DFT results

Q: What does r2SCAN on r2SCAN+rVV10 geometries give for a C atom (bonded to 3 H and In) of intact adsorbed InMe3 on bare RuAl(110) (coverage 1.00 per nm²) (remark: at best metastable, as a reacted form is lower)?
A: The initial-state Bader charge of C (no core hole) is -0.37 e, the Bader charge of C with the core hole (hole charge included) is -1.21 e and the Bader electrons gained by the adsorbate upon core-hole creation (overestimates the charge transfer) is 0.54.

Q: What does HISS give for substitutional nickel in C [Fd-3m] (net spin 1 μB at charge +1 and 2 μB at charge 0) (remark: the spin is unsure; from an extrapolated curve; such barriers missed their lab check, and real ones can be far lower)?
A: The classical thermal barrier for hole capture from the 1D configuration-coordinate model, starting charge state 0 is 2.24 eV.

Q: What does r2SCAN+rVV10//rev-vdW-DF2 give for the bond-breaking step that turns adsorbed AlCl₂I into adsorbed AlClI plus chlorine adatom on Al/Rh-terminated RhAl(110) (remark: this method puts whole depositions too far uphill; a pose with a barely broken bond is lower)?
A: The reaction energy at infinite separation of the adsorbed species is -0.01 eV.

Q: What does DFT (r2SCAN) give for Ta on C's site in 4H-SiC [P63mc] (4H polytype, quasi-cubic (k) C site, charge +1, Ta relaxed off the site)?
A: The d(Ta–Si) for the 3 closest Si neighboring Ta or its starting site is 2.29 angstrom, the Ta–Si stretching force constant for the 3 nearest Si atoms among the neighbors of Ta and of its initial site is 20.0 eV/Å², the minimum tantalum–carbon separation within the combined coordination environment of Ta and its starting site is 2.38 angstrom, the stretching constant k(Ta–C) for the nearest C among atoms neighboring Ta or its starting site is 5.7 eV/Å², the distance r(Ta–C) for the 2nd to 3rd nearest of the C atoms adjacent to Ta or to its site before relaxation is 2.39 angstrom and the Ta–C stretching force constant for the 2nd to 3rd nearest C atoms among the neighbors of Ta and of its initial site is 5.0 eV/Å².

Q: What does rev-vdW-DF2 give for an ordered monolayer of the thiol C6H6S (R-SH → RS* + H*, R = phenyl, H* on a surface anion) on bare monoclinic ZrO2(-111) (2.25 molecules per nm², 1 per cell) (remark: this kind of calculation missed its lab check; such changes were mostly too negative)?
A: The work function shift relative to the uncoated surface, from the vacuum potential step in the absence of band bending is -0.51 eV.

Task: estimate the ωB97M-V/SMD//B3LYP-D4 result for the aqueous cleavage of the Si-O bond of Si(CH=CH2)(OH)2-OSiH3 (a cluster model of a low-k film or a silane's monolayer) by H3PO4 (3 further explicit waters, etchant at 1 mol/L, associative path) (remark: this method missed its lab check).
Answer: electronic energy change from the isolated reactants to the product complex -44.2 kJ mol⁻¹

Task: estimate the CCSD(T)//ωB97X-D3(BJ) result for the gas-phase dissociation RhCl4 → RhCl3 + Cl (remark: not checked against measurements; a ground state's spin is unsure).
Answer: dissociation energy at 0 K 1.91 eV

Q: What does optB88-vdW//r2SCAN+rVV10 give for the reaction CoCp2 → C10H9Co* + H* (by C-H scission; CoCp2 = bis(cyclopentadienyl)cobalt) on clean Cu(111) surface (0.88 nm² cell) (remark: not checked against measurements)?
A: The ΔEr for forming the adsorbed products from the non-interacting reactants, with the surface annealed is -0.84 eV.